| crystal | symmetry | case | theory | result |
|---|---|---|---|---|
| SrAl2O4 | P63 | - | DFT (r2SCAN) | Kurtz–Perry effective second-harmonic generation coefficient d$_{KP}$ 0.05 pm/V; maximum second-order NLO coefficient d for co-polarized fundamental and SH waves 0.13 pm/V; Miller's delta 0.010 pm/V |
| Gd$_2$W$_4$O$_{15}$ | P2$_1$/c, monoclinic | - | DFT (r2SCAN) | specific isochoric heat capacity c$_v$ at T = 298 K 0.303 J/(g K) |
| K$_2$Sc$_2$NpS$_6$ | C2/m, monoclinic | - | r2SCAN+rVV10 | rms displacement of K along the a axis at 298 K 0.145 Å; RMS atomic displacement (K, b axis, 298 K) 0.141 Å; root-mean-square displacement of potassium along the c axis at 298 K 0.114 Å; rms displacement of Sc along the a axis at 298 K 0.084 Å; RMS atomic displacement (Sc, b axis, 298 K) 0.085 Å; root-mean-square displacement of scandium along the c axis at 298 K 0.108 Å |
| La$_2$TeS$_2$ | P-3m1, trigonal | p-type transport | HSE06+SOC | maximum power factor per unit relaxation time (PF/τ) at room temperature 7.9 ×10¹⁰ W/(m K² s); maximum power factor per unit relaxation time (PF/τ) at 600 K 22 ×10¹⁰ W/(m K² s); maximum power factor per unit relaxation time (PF/τ) at 900 K 36 ×10¹⁰ W/(m K² s) |